{"formula": "L10 MnGa", "sg": "P4/mmm", "xc": "GGA-PBE", "mean density of states in a window of roughly ±0.2 eV centred on EF [states/eV per atom]": 0.476, "⟨vF⟩ [10⁵ m/s]": 5.171, "spin polarisation in the vicinity of the Fermi level [%]": -27.63, "maximum local spin moment [μ_B]": 2.529}